First-principles data

| crystal | symmetry | case | method | largest lasting moment of a d shell in the paramagnet [μB] | largest instantaneous moment of a d shell [μB] | mass enhancement of the quasiparticles |
|---|---|---|---|---|---|---|
| BaCuTeO₆ | P-31c, no. 163 | - | PBEsol+DMFT | 0.241 | 0.976 | 1.250 |
| chromium tantalum tungsten nitride (Cr₂TaWN₄) | P3, no. 143 | - | PBEsol+DMFT | 0.932 | 2.106 | 1.851 |
| C14 Laves phase TaCo₂ | - | +4.5% uniaxial strain along [11-20] | PBEsol+DMFT | 0.327 | 1.503 | 1.403 |
| CoAlGe | P42/mmc | - | PBEsol+DMFT | 0.106 | 1.308 | 1.219 |